DFT results

When CaCd2 in I4/mmm is calculated with DFT (PBE), the atomic volume is 26.2 A^3/atom.